Task: estimate the r2SCAN+SOC result for tetragonal Sc$_{5}$Pd$_{4}$Au (space group P4/mmm, #123) (remark: doubtful: it includes the strain energy of another functional's geometry).
Answer: formation energy per atom -0.92 eV atom⁻¹

Task: estimate the MACE-MPA-0 (machine-learned potential) result for a vanadium-for-Ag substitution in tetragonal silver aluminium telluride (AgAlTe$_{2}$) (space group I$\bar{4}$2d, #122) (1 out of 8).
Answer: substitutional energy 1.46 eV

Q: What does hybrid DFT (HSE06) give for Ag$_\text{Zn}$ in rhombohedral Mg$_{4}$Zn$_{3}$O$_{7}$ (space group R3, #146) (1 out of 6)?
A: The calculated maximum gap around the Fermi energy is 1.788 eV, the calculated gap between the highest occupied and lowest unoccupied levels is 1.605 eV, the M$_{tot}$ per cell is 1 μ_B and the largest on-site spin moment is 0.458 μ_B.

Q: What does r2SCAN+rVV10 give for a (100)-oriented tetragonal InGaWO$_{6}$ surface (space group P$\bar{4}$2$_{1}$m, #113) (7.0 Å slab) (remark: doubtful: the cells may differ in a second way, such as a distortion that only some of them made, so their differences needn't come from the stated change)?
A: The valence band maximum below the vacuum level is 7.90 eV.

Task: estimate the hybrid DFT (HSE06) result for a (001)-oriented tetragonal NiCuTe surface (space group P4/nmm, #129) (17.3 Å slab).
Answer: E$_{vac}$ − E$_{F}$ 4.47 eV

Task: estimate the hybrid DFT (HSE06) result for a neutral P-on-N antisite (site 5 of 7) in Ga6Al2N7P (space group P3m1) (48-atom cell).
Answer: D(E) averaged from about 0.4 eV below to about 0.4 eV above E$_{F}$ 0.040 states/eV per atom

Q: What does DFT (PBEsol) give for a neutral Pb vacancy (next to 6 Te) in Pb4CdSTe4 (space group C2/m) (30-atom cell, from the pure elements)?
A: The defect formation energy is 1.83 eV.

Q: What does PET-OMAD-S (machine-learned potential) give for monoclinic Bi$_{3}$SbW$_{2}$O$_{12}$ (space group Cm, #8)?
A: The max. Γ phonon freq. (computed cell) is 866.1 cm⁻¹.